DFT results

DFT (LDA) run on ordered Sn0.5Si0.375Ge0.125O2 in Imm2, neutral oxygen-site vacancy (site 5 of 8), relative to the pure elements, supercell of 24 atoms (remark: doubtful: it includes the strain energy of another functional's geometry) finished: formation enthalpy = 4.47 eV
MACE-MPA-0 (machine-learned potential) run on ordered AlSb0.5P0.5 in P-4m2, neutral antimony-site vacancy, relative to the pure elements, supercell of 32 atoms finished: formation enthalpy = 2.03 eV
DFT (PBE) run on Mg3CdZn2O6 in P3m1, neutral Zn-on-Mg antisite (site 2 of 3), 36-atom cell, from the pure elements finished: formation enthalpy = 2.47 eV
DFT (PBEsol) run on Mo3 N4 V1 in P-3m1, neutral molybdenum-on-vanadium antisite, relative to the pure elements, supercell of 32 atoms finished: formation enthalpy = 1.51 eV
DFT (PBE) run on TiO2-II in Pbcn, neutral oxygen-site vacancy, 24-atom cell, O-rich growth conditions (remark: doubtful: it includes the strain energy of another functional's geometry) finished: formation enthalpy = 5.23 eV
PET-OMat-S+D3(BJ) (machine-learned potential) run on S6 Sc1 Ta1 in Pm, neutral sulfur-site vacancy (site 6 of 6), relative to the pure elements, supercell of 32 atoms finished: formation enthalpy = 2.97 eV
vdW-DF-C09 run on Ge1 Si1 Ti1 in Fdd2, neutral germanium-site vacancy, relative to the pure elements, supercell of 36 atoms (remark: doubtful: it includes the strain energy of another functional's geometry) finished: formation enthalpy = 2.31 eV
SevenNet-0 (machine-learned potential) run on Au5 Ga1 in R32, neutral gold-site vacancy (next to 10 Au and 2 Ga), 24-atom cell, Ga-rich growth conditions (remark: doubtful: it relaxed to a cell whose proportions differ from the given one's by over 8%) finished: formation enthalpy = -0.04 eV
PET-MAD-S 1.6 (machine-learned potential) run on PbCd4S5 in C2/m, neutral S vacancy (next to 4 Cd and 2 Pb), 30-atom cell, from the pure elements finished: formation enthalpy = 2.55 eV
DFT (LDA) run on ordered Ga0.75Al0.25As in Amm2, neutral gallium-site vacancy (site 1 of 2), relative to the pure elements, supercell of 32 atoms (remark: doubtful: it includes the strain energy of another functional's geometry) finished: formation enthalpy = 3.61 eV
MACE-MPA-0 (machine-learned potential) run on Ge3 N4 in I-43d, neutral native germanium interstitial, 28-atom cell, Ge-rich growth conditions finished: formation enthalpy = 6.89 eV
DFT (PBE) run on Al1 B2 P3 in Cmc2_1, neutral boron-site vacancy, relative to the pure elements, supercell of 72 atoms (remark: doubtful) finished: formation enthalpy = 3.34 eV
DFT (PBE) run on zinc blende BP in F-43m, neutral boron-on-phosphorus antisite, 54-atom cell, P-rich growth conditions (remark: doubtful) finished: formation enthalpy = 4.07 eV
rev-vdW-DF2 run on ordered W0.75Mo0.25SSe in P1, neutral selenium-site vacancy (site 4 of 4), relative to the pure elements, supercell of 24 atoms (remark: doubtful: it includes the strain energy of another functional's geometry) finished: formation enthalpy = 2.66 eV
DFT (PBEsol) run on Li3AsO4 in Pmn21, neutral Li interstitial, 32-atom cell, from the pure elements finished: formation enthalpy = 0.98 eV
PET-OMat-S (machine-learned potential) run on Ge1 Pb2 in I-4m2, neutral germanium-site vacancy, 30-atom cell, Pb-rich growth conditions finished: formation enthalpy = 0.70 eV
DFT (PBEsol) run on zinc blende Si0.5Ge0.5, neutral silicon-on-germanium antisite, 54-atom cell, Ge-rich growth conditions finished: formation enthalpy = -0.13 eV
MACE-MPA-0 (machine-learned potential) run on C2 Si1 W1 in P6_3mc, neutral carbon-site vacancy (next to 1 Si and 3 W), relative to the pure elements, supercell of 32 atoms finished: formation enthalpy = 0.24 eV
DFT (LDA) run on C1 Ge1 in R3m, neutral germanium-site vacancy (site 4 of 5), 30-atom cell, Ge-rich growth conditions (remark: doubtful: it includes the strain energy of another functional's geometry) finished: formation enthalpy = 7.45 eV
DFT (PBEsol) run on As2 Ga3 P1 in P3m1, neutral native gallium interstitial, relative to the pure elements, supercell of 24 atoms (remark: doubtful) finished: formation enthalpy = 2.81 eV
DFT (PBEsol) run on ordered RbO3I0.5Br0.5 in R3m, neutral native iodine interstitial, relative to the pure elements, supercell of 30 atoms finished: formation enthalpy = 1.75 eV
r²SCAN+D3(BJ) run on InGa3Al2Sb6 in P3m1, neutral Sb vacancy (next to 1 Al and 3 Ga), 36-atom cell, from the pure elements (remark: doubtful: it includes the strain energy of another functional's geometry) finished: formation enthalpy = 3.35 eV
DFT (PBEsol) run on Al1 Cu1 Te2 in P-3m1, neutral tellurium-on-copper antisite, relative to the pure elements, supercell of 36 atoms finished: formation enthalpy = 1.17 eV
DFT (LDA) run on ordered Cd0.2Hg0.4Zn0.4Te in Cm, neutral zinc-site vacancy (site 1 of 2), relative to the pure elements, supercell of 30 atoms (remark: doubtful) finished: formation enthalpy = 1.78 eV